Simulation summary

* HfVAl5Si (space group Pmm2, no. 25): DFT (PBE) net magnetization 0.00 μB per atom